Computed values

Calculations on tetragonal Co₂GeMg₂ (space group P4/mbm) with GGA-PBEsol yield an aggregate shear-wave velocity V_S of 3.158 km/s and a Debye temperature from elastic wave velocities of 430.0 K.